Simulation summary

Task: estimate the DFT (PBEsol) result for monoclinic WHfO4 in P2_1, #4.
Answer: calculated band gap 0.00 eV

Q: What does DFT (PBE) give for a freestanding sheet of Bi2Se2Te (-2% equibiaxial in-plane strain)?
A: The E_vac − E_VBM is 5.84 eV.

Task: estimate the TPSS result for tetragonal Pd2Lu in I4/mmm, #139.
Answer: DOS near EF (about ±0.2 eV) 0.589 states/eV per atom

Task: estimate the SevenNet-l3i5 (machine-learned potential) result for monoclinic Sn4Cu3Au in P2/m, #10 (remark: without LO-TO splitting).
Answer: highest phonon wavenumber at q = 0 (without LO–TO splitting) 191 cm^-1